[SevenNet-l3i5 (machine-learned potential)] SnGe₂Si₃N₈ (C2): formation enthalpy = -0.42 eV/atom
[DFT-PBE] ZrVSi₂ (Pmmm): atomic volume = 15.6 Å3/atom